| Compound | Symmetry | System | Theory | Remark | Result |
|---|---|---|---|---|---|
| hydroxylated α-cristobalite SiO2(101) (single silanols, 4.9 OH/nm²) | - | band of the Si-O stretch of OH bonded to Al and Si (one mode per cell) at the reacting site after the step Al-O-H* + HfCl4 → Al-O-HfCl3* + HCl (earlier: AlMe3 monomer binds at O-H and loses Me as CH4, then H2O replaces the grafted group's Me with OH, releasing CH4 (twice)), slab model with a cell area of 1.6 nm² | r2SCAN+rVV10 | not checked against measurements; the product may have lower forms | surface-normal component of the infrared intensity per cell 49 km/mol |
| reaction Ti(CH2)(CH3)Cp2* → Ti(CH3)Cp2* + CH2* on Si-terminated C49-TiSi2(021) (axes a < c < b) | - | - | RPBE//rev-vdW-DF2 | - | energy barrier for the surface reaction from the adsorbed initial state 0.79 eV |
| bare Ir(111) surface | - | ordered monolayer of the phosphonic acid C11H26NO3P (R-PO(OH)2 → RPO3H* + ½ H2, R = 11-aminoundecyl), 5.24 molecules/nm², 1 per cell | r2SCAN+rVV10 on rev-vdW-DF2 geometries | this kind of calculation missed its lab check; such changes were mostly too negative | Φ_coated − Φ_uncoated -3.02 eV |
| interstitial H near the interface of amorphous Al2O3 on bixbyite In2O3(001) | - | 2.3 Å into the bixbyite In2O3 from interface 1, bonded to 1 O at charge +1, bonded to 2 In at charge -1 | HSE06 | one site in one model; one charge is only metastable; this method missed its lab check | +1/0 ionization level above the VBM of bixbyite In2O3 5.41 eV; transition level below conduction band of bixbyite In2O3 (+1/0) -2.81 eV; Et − Ev (+1/0), a-Al2O3 5.56 eV; thermodynamic transition level (+1/0), energy below the conduction band minimum of amorphous Al2O3 -0.12 eV |
| a regular Si-N bond near the interface of Si3N4 on the polar faces of Al0.25Ga0.75N | - | 1.1 Å into the amorphous Si3N4 from interface 2, the N face, (000-1), of Al0.25Ga0.75N against Si3N4, total charge 0, reaction: Si-N + H2O → Si-OH + H-N | r2SCAN+rVV10 + transition-state theory with a kT/h prefactor | one path at one site in one model; the bonds that change differ from those named; an end point may not be fully relaxed; may include a change elsewhere in the stack; more than one step, with one saddle converged; not checked against measurements | log10(kf/s⁻¹) with zero-point energy correction at 125 °C -11.3; log10(kf/s⁻¹) with zero-point energy correction at 400 °C -1.2 |
| individual Nb atom on a free-standing 1H-MoSe2 monolayer in which O occupies one Se site of the upper Se plane | - | at its adsorption site for approach from above | r2SCAN+rVV10 | - | atoms-in-molecules (AIM) charge on Nb 1.21 e; Hirshfeld moment on Nb 1.71 Bohr magnetons; total spin moment of the cell 3 Bohr magnetons; r_min(Nb–O) 2.05 Å; r_min(Nb–Se) 2.42 Å; r_min(Nb–Mo) 2.69 Å |
| wurtzite GaN | - | Mo-for-Ga substitution, charge +2, spin 1/2, about Cs symmetry, nucleus: Ga with 4 N at 1.93 to 2.03 Å, 3.26 Å from the atom with the most spin, mean of 2 alike | r2SCAN on HSE06 geometries | the isotropic part lacks core polarization; in a test radical the isotropic part was over 25% off the all-electron value | isotropic hf interaction constant a of ⁶⁹Ga 69.9 MHz; dipolar hyperfine coupling T(⁶⁹Ga) (A∥ = A_iso + 2T) 4.96 MHz |
| near-interface Ga vacancy, SiO2 on the polar faces of GaN | - | d = 5.9 Å from interface 1 into GaN, (0001) Ga-face of GaN abutting SiO2, NN: 4 N | HSE06 | one site in one model; the defect moves or rebonds away from this site; not converged with the cell's size; an unsure charge correction; a broken-symmetry spin state; this method missed its lab check | effective U for charge state +2 0.16 eV |
| bare GaAs(110) | - | surface As atom (bonded to 3 Ga, and to C of the adsorbate; 0.5 Å below the adsorbate-free surface's top heavy atom) beside intact adsorbed hexafluorobutadiene, coverage 0.74 per nm² | PBEsol ΔSCF on r2SCAN+rVV10 geometries | its lab check passed, but had no case like this | As 3d5/2 binding energy shift relative to the substrate peak 0.67 eV |
| non-crystalline In-Ga oxide of metal composition In:Ga = 1:2 | - | Ga atom (neighbours O at 1.87, 1.92, 2.13 and 2.18 Å; H at 1.55 Å; nearest metal Ga at 2.87 Å; 1.55 Å from the defect) at an O vacancy holding one H (charge +1; as H on metal; the missing O was bonded to 2 In and 1 Ga; nearest metals Ga at 1.9 Å, In at 2.7 Å, Ga at 3.0 Å, Ga at 3.2 Å and In at 3.2 Å) | r²SCAN | not checked against measurements; a learned potential made the glass; without the cell's charged background, about 0.2 eV higher per unit of positive charge; with the core hole its sign may differ | Ga 1s binding energy shift without final-state effects, relative to the Ga average in the defect-free film 0.24 eV; initial-state contribution to the Ga 1s binding energy shift, referenced to the same atom with no defect present -0.08 eV |
| reaction MoO2(acac)2* → MoO2(CH3C(O)CC(CH3)O)(acac)* + H* on Mo(110) precovered with 9.1 CO per nm² | - | 1.75 nm² cell, acac: acetylacetonate | harmonic transition-state theory on rev-vdW-DF2 | this method missed its lab check on clean surfaces' barriers; may be too fast, as any rise to the separated fragments isn't counted | log10 kf(200 °C) in s⁻¹ 7.0; log10 kf(300 °C) in s⁻¹ 8.0; log10 kf(400 °C) in s⁻¹ 8.7; log10 γ (reaction probability per gas-phase collision with the surface, no blocking by the layer, 300 °C) 0.0 |
| hydroxylated α-Al2O3(0001) surface with 5.1 terminal and 5.1 bridging OH groups per nm² | - | N atom (bonded to 2 C, and to Al of the surface) of intact adsorbed pyridine, at a coverage of 0.73/nm² | r2SCAN on r2SCAN+rVV10 geometries | a bond of the surface opens | ground-state Bader charge of N -1.49 e; q_Bader(N) with the core hole (hole charge included) -1.29 e; ΔN_Bader of the adsorbate (core-hole state minus ground state, overestimates charge transfer) 0.14 |
| distorted form of the adsorbate-free c-TaN(100) surface | - | surface N atom (bonded to 4 Ta, and to B of the adsorbate; 0.3 Å above the adsorbate-free surface's top heavy atom) beside intact adsorbed BF3, at a coverage of 0.65/nm² | r2SCAN on r2SCAN+rVV10 geometries | the thin slab distorts; the surface is metastable, as it has a lower form | ground-state Bader charge of N -1.84 e; q_Bader(N) with the core hole (hole charge included) -1.52 e |
| clean Ru(0001) surface | - | C atom (bonded to H and 2 C, and to Ru of the surface; one of 2 alike) of intact adsorbed HfCp2Me2, at a coverage of 0.99/nm² | RPBE ΔSCF on r2SCAN+rVV10 geometries | its lab check passed, but had no case like this; partly dissociated, with a bond stretched by over 18% | C 1s binding energy (referenced to the Fermi level, calibrated to one measured line) 284.08 eV |
| (001)-(2×1) surface of Ge, clean away from the reaction site | - | reaction CH3* + H* → CH4(g) (recombinative desorption) at neighbouring atoms of two dimers in one row (Ge-CH3 and Ge-H), 2.56 nm² simulation cell | r2SCAN+rVV10 | - | zero-point vibrational energy correction to the barrier height -0.11 eV; zero-point energy correction to the reaction energy to the separated products 0.02 eV |
| β-Si3N4(10-10) (bare, then 2 N exchanged for 3 O, 6.0/nm²) | - | recoil ejection of Si from the surface, Si knocked outward at 0° to the surface normal, starting 2.42 Å below the highest atom, 4 Si-O bonds to the substrate, 1.32 nm² supercell at 0 K | r2SCAN molecular dynamics | not checked against measurements; it probably has to squeeze past another atom | recoil energy threshold 25.5 eV; recoil-threshold to frozen-atom-removal energy ratio 1.23 |
| amorphous In-Ga-Zn oxide (In:Ga:Zn = 3:1:2) | - | Zn atom (bonded to 4 O; 2.48 Å from the defect) at two interstitial H from a split H2 (charge 0; as one H on metal and a hydroxyl; the metals nearest to either H are Zn at 1.6 Å, Zn at 1.9 Å, Ga at 2.3 Å, Zn at 2.5 Å and In at 2.7 Å) | r²SCAN | such values missed their lab check; a learned potential made the glass; includes a lasting rearrangement of the glass; the sign means little, as η is near 1 | ⁶⁷Zn NQCC (C_Q) -25.4 MHz; EFG asymmetry parameter η 0.95 |
| Zn2SnO4 (P4122) doped to 3.1×10²¹ cm⁻³ with Zr on the Zn sublattice (12.5% of sites) | - | periodic supercell, dopant charge state q = 0, site next to 4 O, undoped r2SCAN cell parameters, site point group 1, SOC not included | TASK on r2SCAN geometries | not checked against measurements; the host is distorted throughout the cell; another form is close in energy, and other methods may prefer it; one dopant per cell can't show mixed charge states | ratio of free-carrier concentration in the host bands to dopant concentration 0.00 |
| hexagonal La2O3 | P-3m1 | H–Hf defect pair (H_i–Hf_La), charge -1, spin 1/2, about Cs symmetry, nucleus: H with 1 Hf at 2.10 Å and 4 La at 2.53 to 2.90 Å, part of the defect, 5.99 Å from the atom with the most spin | HSE06 | a lower, rearranged state exists; the cell is far too small for this state | weakest principal component of the ¹H hyperfine interaction 3.70 MHz; intermediate-magnitude principal value of the ¹H hyperfine tensor 3.77 MHz; ¹H principal hyperfine coupling constant (largest in magnitude) 4.83 MHz |
| the 180° domain wall on (010) in polar orthorhombic (Pca21) Hf0.833Y0.083Nb0.083O2 | - | with the tetragonal pattern kept and the polar layers in register, one random arrangement of 216 sites | HSE06 on r2SCAN+rVV10 geometries | not checked against measurements; a lower form on the path isn't counted | wall energy 302 mJ/m² |
| hydroxylated monoclinic HfO2(-111), with 2.3 terminal OH and 2.3 bridging OH per nm² | - | reaction O-InMe2* + H2O → O-InMe(OH)* + CH4 (co-reactant's ligand exchange; following O-H* + InMe3 → O-InMe2* + CH4; the grafted In is bonded to one O and one OH of the surface), 1.31 nm² cell | rev-vdW-DF2//r2SCAN+rVV10 | not checked against measurements | adsorption energy E_ads of the reactant (negative = exothermic) -1.26 eV; reaction energy with reactants and products at infinite separation -1.53 eV; energy change on going from infinitely separated reactants to surface-bound products, before any desorb -1.76 eV; energy required to desorb the gaseous product 0.22 eV |
| the reaction Ti(NH2)Cp2* + H* → Ti(NH2)(Cp)* + CpH* on N/Ti-terminated TiN(100) | - | - | r2SCAN+rVV10//rev-vdW-DF2 | the same calculation in rev-vdW-DF2 missed its lab check; the saddle is only one stage's, and another may be higher; the barrier may be far too high, as the path may not begin at the reactant's lowest pose; DFT didn't follow the whole path | Ea relative to separately adsorbed reactants 1.18 eV |
| the gas-phase ligand exchange YCl3 + Al(C2H5)3 → Y(C2H5)Cl2 + Al(C2H5)2Cl | - | - | CCSD(T)//ωB97X-D3(BJ) | not checked against measurements | enthalpy of reaction at 298 K 46.8 kJ/mol |
| CH3CH2I(ads) → C2H5(ads) + I(ads) on Rh(111) at a Cl precoverage of 6.0 nm⁻² | - | periodic surface cell of 1.01 square nanometres | r2SCAN+rVV10//rev-vdW-DF2 | not checked against measurements; the slab's lower magnetic state isn't used | surface reaction energy ΔE, each adsorbate in its own cell -0.84 eV |
| diffusion of the pair of substitutional Ge and a vacancy on Al sites along the Σ3 (112)[1-10] symmetric tilt grain boundary in L12 Al3Sc | - | - | r²SCAN | not checked against measurements | ΔE_seg (reference: same defect in bulk Al3Sc, negative = segregation favored) -0.90 eV |
| wurtzite ZnO | - | N–Ag defect pair (N_O–Ag_Zn), charge +1, spin 1/2, about Cs symmetry, nucleus: O with 4 Zn at 1.94 to 1.98 Å, 4.08 Å from the atom with the most spin, mean of 2 alike | HSE06 | this charge is never the stable one; the ground state is unsure | ¹⁷O isotropic hyperfine coupling constant 9.57 MHz; ¹⁷O dipolar hyperfine coupling T (A∥ = a_iso + 2T) 2.43 MHz; ¹⁷O nuclear quadrupole coupling e²Qq/h -0.75 MHz; EFG asymmetry parameter η 0.37; net unpaired spin inside the atomic Voronoi polyhedron -0.016 electrons; s-orbital spin population in the atom's PAW sphere -0.001 electrons |
| InAs | F-43m | in shear on (111) along [-1-12], other stresses relaxed | r²SCAN | not checked against measurements | engineering shear strain γ at the ideal shear strength 31.5 % |
| interstitial-type Si defect near the boundary of a SiO2 layer on Si3N4 | - | 2.4 Å into the amorphous Si3N4 from interface 1, bonded to 2 N + 1 O + 1 Si at charge +2, bonded to 2 N + 1 Si at charge -2, Fermi level at the VBM of amorphous Si3N4, against Si | HSE06 | one site in one model; includes a wider rearrangement of the stack; not checked against measurements | formation energy (q = +1) 0.21 eV |
| amorphous InGaZnO_x (In/Ga/Zn molar ratio 1/4/1) | - | Ga atom (bonded to 5 O; to 6 O without the defect; 2.48 Å from the defect) at an O vacancy (charge 0; the missing O was bonded to 3 Ga; nearest metals Ga at 1.5 Å, Ga at 1.7 Å, Ga at 2.5 Å, Ga at 3.3 Å and Ga at 3.5 Å) | HSE06 on r2SCAN geometries | such values missed their lab check; a learned potential made the glass | ⁷¹Ga QCC (C_Q) 20.1 MHz |
| MgO | Fm-3m | Al on Mg's site next to Ti on Mg's site, charge +1, spin 1, about C2v symmetry, nucleus: Ti with 6 O at 2.14 to 2.17 Å, part of the defect and with the most spin | DD-PBE0 on HSE06 geometries | - | net unpaired spin inside the atomic Voronoi polyhedron 1.687 electrons |
| monoclinic ZrO2 | P2_1/c | Sc–Nb defect pair (Sc_Zr–Nb_Zr), most stable geometry for each charge state | DD-r2SCAN | the pair may not be bound; the supercell may bias an open shell's anisotropy; not checked against measurements | minimum principal component of the elastic dipole tensor, charge state -2, Fermi level at the valence band maximum (positive for expansion) -1.5 eV; middle principal elastic dipole moment at charge -2, Fermi level at VBM (sign convention: positive expands the crystal) 0.0 eV; largest elastic dipole eigenvalue at charge -2, Fermi energy at the valence-band maximum (positive if the lattice expands) 9.0 eV |
| gaseous Nb(NtBu)Cl | - | name: (tert-butylimido)chloroniobium | binary-encounter-Bethe (BEB) theory on G0W0 levels//ωB97X-D3(BJ) | not checked against measurements | σ_max (total electron-impact ionization) 23.7 Å²; electron energy at the ionization cross section maximum 69 eV |